Calculated properties

| crystal | symmetry | theory | calculated band gap [eV] |
|---|---|---|---|
| trigonal Br₆RbScZn | P312, #149 | N12-SX | 4.2 |
| triclinic Sb₂Se₅Sn | P1, #1 | HISS | 2.4 |
| rhombohedral AgPSi | R3m, #160 | HSE06 hybrid DFT | 1.4 |
| rhombohedral AuCaLa₂ | R3̄m, #166 | HSE06 hybrid DFT | 0.0 |